DFT results

BaSr4Pd [C2/c]
functional: DFT (r2SCAN)
elastic constant (C11): 18.2 GPa
elastic constant (C12): 3.9 GPa
elastic constant (C13): 11.2 GPa
elastic constant (C22): 25.1 GPa
elastic constant (C23): 9.1 GPa
elastic constant (C33): 23.1 GPa

C₁₀H₂₂MgO₂ [#15]
functional: hybrid DFT (HSE06)
theoretical least direct gap: 4.57 eV
theoretical band gap with spin-orbit coupling: 4.57 eV